First-principles data

r2SCAN with semicore states gives a Ga atom (bonded to 4 O at 1.83 to 1.87 Å) in underdense amorphous InGaZnO4 of density 4.75 g/cm³ (defect-free, melt-quenched sample 3) (remark: such values missed their lab check; a learned potential made the glass) a ⁷¹Ga NMR quadrupolar coupling parameter C_Q of 12.0 MHz.